With HSE03, we obtain for an isolated sheet of Re3Se5S a magnetic moment of 0.3 μB per atom.